Simulation summary

With TASK on r2SCAN geometries, we obtain for the T2 (I3) stacking fault on (0001) in SiC (#186) (with a periodicity of 50 Å) (remark: not checked against measurements; a shift away from the gap comes only from the repetition) a calculated decrease in band gap of 0.000 eV, a valence band maximum relative to that of the perfect crystal of 0.044 eV and a ΔE_c relative to the perfect crystal (positive = higher in energy) of 0.044 eV.

With r2SCAN, we obtain for Si dangling-bond defect of the Si_2O≡Si type near the interface of Al2O3 on Si(001) (0.6 Å into the Si from interface 1, the upper (001) face of Si against Al2O3, total charge 0, reaction: Si-H + H2O → Si-OH + H2) (remark: one path at one site in one model; only H's modes are counted; not checked against measurements) a zero-point energy correction to the forward activation energy, with hydrogen of -0.078 eV, a ZPE correction to the forward barrier (D) of -0.055 eV, a ΔZPE‡_rev (H) of 0.055 eV, a change in reverse barrier height due to zero-point energy, D case of 0.039 eV, a reaction-energy shift from zero-point motion for ¹H of -0.133 eV and a ZPE correction to the reaction energy (D) of -0.094 eV.

Calculations on the product complex of the gas-phase ligand exchange Ga(CH3)3 + Al(C2H5)3 → Ga(C2H5)(CH3)2 + Al(C2H5)2(CH3) (singlet) with ωB97X-D3(BJ) yield an Al-C internuclear distance for the bond formed in going from reactants to products of 2.13 Å and a Mayer bond order (MBO) of the Al–C bond created during the reaction of 0.61.

Calculations on diffusion of the Al vacancy along the Σ7 (321)[-111] symmetric tilt grain boundary in CsCl-type NiAl with PBEsol (remark: not checked against measurements) yield an E_segr vs the same defect in bulk NiAl (<0 = bound) of -0.48 eV.